When cubic InP(110) grown on cubic antiperovskite Ca₃PN(110) is calculated with r2SCAN+rVV10 with HSE06 band edges, the ΔE_v (InP relative to Ca₃PN) is -0.803 eV and the ΔE_c (InP relative to Ca₃PN) is -1.04 eV.
We ran r2SCAN+rVV10 with HSE06 band edges on tetragonal GeO₂(100) grown on B1 LiF(100) and found that its ΔE_v (GeO₂ relative to LiF) is -0.0216 eV and its ΔE_c (GeO₂ relative to LiF) is -8.12 eV.
When orthorhombic LaLuO₃(100) grown on cubic Na₂S(110) is calculated with r2SCAN+rVV10 with HSE06 band edges, the ΔE_v (LaLuO₃ relative to Na₂S) is -0.619 eV and the ΔE_c (LaLuO₃ relative to Na₂S) is 2.35 eV.
We ran r2SCAN+rVV10 with HSE06 band edges on cubic CdSe(110) grown on cubic Y₂O₃(110) and found that its ΔE_v (CdSe relative to Y₂O₃) is 1.21 eV and its ΔE_c (CdSe relative to Y₂O₃) is -3.08 eV.